Calculated properties

| Formula | Symmetry | System | lab value | Theory | Remark | Result |
|---|---|---|---|---|---|---|
| fluorite-type CoSi₂ | - | - | resistivity 24 μΩ cm | r2SCAN | - | electrical resistivity at 300 K 8.9 μΩ·cm |
| PdMoZr₂ | Fm3̄m, cubic | - | - | PET-OMat-S (machine-learned potential) | without LO-TO splitting | top zone-centre optical mode 191 1/cm |
| TlK₂Cl₃ | Immm, orthorhombic | +1.5% biaxial strain in the (100) plane | - | SevenNet-0 (machine-learned potential) | - | volume 33.5 Å³ per atom |
| Pt₂HfMgSr | I4̄m2, tetragonal | - | - | BEEF-vdW | - | average DOS within approximately ±0.2 eV of the Fermi level 0.610 states/eV per atom |